DFT results

Crystal, Symmetry, Functional, Remark, Net moment [μB/atom]
ZnCd₄S₅, "P6₃mc, hexagonal", DFT-r2SCAN, -, 0.0
MgPd5Sb, P4/mmm, DFT-r2SCAN, -, 0.0
Al₃Y₅C₄, "C2/m, monoclinic", DFT-r2SCAN, -, 0.0
Al₃BN₄, "Cm, monoclinic", DFT-r2SCAN, -, 0.0
HfCs₂As₂O₈, "Pnma, orthorhombic", DFT-r2SCAN, -, 0.0
SrAg2Au4, I4/mmm, DFT-r2SCAN, -, 0.0
ZrSc₄N₅, "I4/m, tetragonal", DFT-r2SCAN, -, 0.0
Sn₄P₃, "R-3m, rhombohedral", DFT-r2SCAN, -, 0.0
CaCu3Mn2Ru2O12, C2/m, DFT-r2SCAN, the magnetic order is undecided, 0.1
olivine-type Cd₂GeO₄, -, HSEsol, -, 0.0
Ga₂Mg₂SrN₄, "Cm, monoclinic", DFT-HSE06, -, 0.0
InGd₃N, "Pm-3m, cubic", DFT-r2SCAN, -, 4.4
TiCu₂Se₃, "C2/m, monoclinic", r2SCAN+rVV10, -, 0.0
MgP₂, "Pna2₁, orthorhombic", DFT-r2SCAN, -, 0.0
P₄Se₄, "P2₁/c, monoclinic", r2SCAN+rVV10, -, 0.0
ZrB, "R-3m, rhombohedral", DFT-PBEsol, -, 0.0
W₂InNaO₈, "P2/c, monoclinic", DFT-r2SCAN, -, 0.0
BaGa2SiS6, P1, DFT-HSE06, -, 0.0
CdK₂GeTe₄, "I-42m, tetragonal", DFT-r2SCAN, -, 0.0
In₂Mg₅Sr, "Immm, orthorhombic", r2SCAN+rVV10, -, 0.0
Sr₃Sb₂O₈, "R-3m, rhombohedral", DFT-r2SCAN, -, 0.0
Ti₁₅Pb₈SiO₄₈, "Cm, monoclinic", B3LYP, -, 0.0
Cd₅Au₃Sr₂, "Cmc2₁, orthorhombic", r2SCAN+rVV10, -, 0.0
W17O47, P2/m, r2SCAN+U+rVV10, the magnetic order is undecided, 0.1